Computed values

## gaseous SiH3(OAc), name: (acetato)silane
binary-encounter-Bethe (BEB) theory on Hartree-Fock orbitals with an ωB97M-V threshold results
remark: not checked against measurements
total electron impact ionisation cross-section at 100 eV: 10.4 Å²
total electron impact ionisation cross-section at 200 eV: 8.57 Å²
total electron impact ionisation cross-section at 500 eV: 5.16 Å²
total electron impact ionisation cross-section at 1000 eV: 3.16 Å²